- RaAc2F8 (No. 12): r2SCAN meta-GGA d_NN(Ac–F) 2.46 Å, d_NN(Ra–F) 2.78 Å